Calculations on a sheet of InGaSe2 [P3m1] (3 layers) with MACE-MPA-0+D3(BJ) (machine-learned potential) yield a cleavage energy of 0.31 J/m2. With PET-OMat-S (machine-learned potential), we obtain for Mo3CrN4 [P-6m2, no. 187] a lowest optical phonon at the zone centre (negative if imaginary) of 103.8 cm⁻¹. Calculations on a nanosheet of Janus PtSSe [P3m1, no. 156] (2-layer-thick film) with PBE+D3(BJ) yield a cleavage energy of 0.73 J/m2. Calculations on cuprite Cu2O(111) (t_film = 7.3 Å) with DFT (PBE) (remark: doubtful: it includes the strain energy of another functional's geometry) yield a surface energy of 0.73 J/m2. With DFT (LDA), we obtain for a nanosheet of ordered WS1.2Se0.8 [Cm, no. 8] (layer number N = 1) an ionization energy of 5.85 eV. With HSE03, we obtain for InB3P2Sb2(11-20) [R3m, no. 160] (t_film = 9.3 Å) a calculated band gap of 0.81 eV. Calculations on ordered AlSb0.25As0.75 [P-43m, no. 215] with DFT (LDA) yield a mean electron effective mass of 0.11 m_e. With DFT (LDA), we obtain for a neutral O interstitial in InBAs2 [P3m1] (36-atom cell) a density of states within about 0.4 eV of the Fermi level of 0.178 states/eV per atom. With DFT (PBE), we obtain for orthorhombic FeTe2(010) (t_film = 12.3 Å) (remark: doubtful) a work function of 4.57 eV. Calculations on TaNbS2Se2 [P3m1] with PBE+D3(BJ) yield a lattice constant a of 3.361 Å and a lattice constant c of 12.34 Å. With DFT (LDA), we obtain for a neutral hafnium monovacancy (V_Hf) in ordered Hf0.5Ti0.5N [P-6m2, no. 187] (36-site supercell, all Δμ = 0 relative to the elemental phases) (remark: doubtful: it includes the strain energy of another functional's geometry) a formation energy of 4.45 eV. With hybrid DFT (HSE06), we obtain for a nanosheet of ordered Sn0.5Ge0.5S1.25Se0.75 (remark: doubtful) an ionization energy of 6.37 eV.